Calculated properties

[r²SCAN+rVV10] Pb2Se5 (space group #18): magnetic moment = 0.0 Bohr magnetons per atom
[r²SCAN+rVV10] KInSb4 (space group C2), (201) surface: E_surf = 0.5 J/m²
[r2SCAN meta-GGA] La8Ti3W13O51 (space group #156): volume = 13 Å^3/atom
[r²SCAN+rVV10] In3Ir5S12 (space group #15): magnetic moment = 0.0 Bohr magnetons per atom
[r2SCAN meta-GGA] half-Heusler TaPtGa, (210) surface plane: E_vac − EF = 4.3 eV
[r2SCAN meta-GGA] A15 Mo3Ir, (110) surface plane: E_vac − EF = 4.3 eV
[r²SCAN+rVV10, from the Fermi surface] bismuth monotelluride (BiTe) (space group #225): average plasma frequency ωp = 10.37 eV
[r2SCAN meta-GGA] TiCuAl2 (space group P4/mmm): E_form = -0.4 eV per atom
[r2SCAN meta-GGA] K8Ba4Y4Se11SI3Br (space group Pm): E_form = -2.0 eV per atom
[r2SCAN meta-GGA] Hg2CdS3 (space group #5), (10-1) surface plane: IP = 6.2 eV
[r2SCAN meta-GGA] Mn3FeNi6 (space group #6): D_calc = 8.16 g/cc, energy above the convex hull of competing phases = 51 meV/atom, cohesive energy Ec = 4.40 eV per atom, Fermi-level density of states = 0.39 per eV per atom
[r2SCAN meta-GGA] TaBeB (space group #194), (10-13) surface plane: E_vac − EF = 4.4 eV
[r2SCAN meta-GGA] RbCo5S8 (space group #12): E_form = -0.6 eV per atom
[r2SCAN meta-GGA] Sr5La19Bi3S29 (space group P1): calculated lowest direct bandgap = 1.34 eV
[r2SCAN meta-GGA] CrPt2 (space group #71): bulk modulus K = 216 GPa
[r²SCAN+rVV10] AcSb2 (space group #12): D_calc = 8.00 g/cc, cohesive energy Ec = 4.14 eV per atom, Fermi-level density of states = 0.393 per eV per atom